r²SCAN run on SrPt2In5 intermetallic (space group Immm) finished: interband part of Im ε(ω) at a photon energy of 0.5 eV = 31, interband part of Im ε(ω) at a photon energy of 0.75 eV = 33, interband part of Im ε(ω) at a photon energy of 1 eV = 37, interband part of Im ε(ω) at a photon energy of 1.25 eV = 38, interband part of Im ε(ω) at a photon energy of 1.5 eV = 37, interband part of Im ε(ω) at a photon energy of 2 eV = 22
r²SCAN run on Sr4MgGa intermetallic (space group C2/c) finished: average Bader volume per Sr atom = 30.4 Å3, average Bader volume per Mg atom = 79.4 Å3, average Bader volume per Ga atom = 50.8 Å3
r²SCAN run on Ba4Sr5Ca4 intermetallic (space group I4/m) finished: crystallographic density Dx = 2.66 g/cm^3
r2SCAN+rVV10 run on SrAgSCl (space group R-3m) finished: Ag–S nearest-neighbor distance = 2.64 Å, Sr–Cl nearest-neighbor distance = 2.87 Å
r²SCAN run on platinum chromium rhodium oxide (PtCrRhO6) (space group P-31c) finished: formation energy per atom = -1.2 eV/atom
r2SCAN+rVV10 run on francium rubidium scandium bromide (Fr2RbScBr6) (space group Fm-3m) finished: average Bader volume per Fr atom = 48.5 Å3, average Bader volume per Rb atom = 25.5 Å3, average Bader volume per Sc atom = 10.2 Å3, average Bader volume per Br atom = 42.7 Å3
r2SCAN+rVV10 run on barium erbium selenide (BaEr2Se4) (space group Pnma) finished: modulus of elasticity in shear = 32.3 GPa, elastic modulus (E) = 82.1 GPa, Poisson's ratio σ = 0.27, crystallographic density Dx = 6.68 g/cm^3, incompressibility K = 59.3 GPa, universal anisotropy index (5G_V/GR + KV/KR − 6) = 0.09 [measured: density = 6.58 g/cm³ (CaFe2O4 type, X-ray)]
HSE06 run on FrAs4O6I (space group P6/mmm) finished: computed Eg^dir = 4.17 eV, computed electronic band gap Eg with SOC included = 3.50 eV, computed direct band gap with SOC = 4.09 eV
HSE06 run on Cs2Al2O(OH)6 (space group Aea2) finished: computed Eg = 6.4 eV
r²SCAN run on copper gallium aluminum sulfide (Cu2GaAlS4) (space group I-42m) finished: average partial charge on copper by Bader partitioning = 0.53 e, average partial charge on gallium by Bader partitioning = 1.31 e, average partial charge on aluminum by Bader partitioning = 2.33 e, average partial charge on sulfur by Bader partitioning = -1.17 e
r2SCAN+rVV10 run on cesium tin sulfide (CsSnS3) (space group P-1) finished: 5p orbital population per Cs atom (occupied states) = 6.0, band center ε_5p − E_VBM of occupied Cs states = -7.54 eV, 5s orbital population per Sn atom (occupied states) = 1.2, band center ε_5s − E_VBM of occupied Sn states = -7.83 eV, 5p orbital population per Sn atom (occupied states) = 2.0, 3p orbital population per S atom (occupied states) = 4.7
r2SCAN + spin-orbit coupling run on MgGe3Br8 (space group R-3m) finished: valence-band spin splitting = 0.00 meV, α (VB spin splitting) = 0.00 eV Å, spin splitting ΔCB = 0.00 meV, conduction band spin splitting parameter αc = 0.00 eV Å